DFT results

With DFT-r2SCAN, we obtain for an O atom (bonded to 4 Zn; 3.63 Å from the defect) at an O vacancy holding one H (charge +1; as H on metal; the missing O was bonded to 1 In and 2 Ga; nearest metals In at 2.0 Å, Ga at 2.7 Å, Ga at 2.9 Å, Zn at 3.2 Å and Zn at 3.3 Å) in low-density a-InGaZnO₄ (ρ = 4.75 g/cm³) (remark: not checked against measurements; a learned potential made the glass; includes a lasting rearrangement of the glass; without the cell's charged background, about 0.2 eV higher per unit of positive charge; with the core hole its sign may differ) an initial-state O 1s binding-energy shift (relative to its element's mean in the defect-free film) of 0.05 eV and an initial-state O 1s binding-energy shift (relative to the same atom without the defect) of 0.11 eV.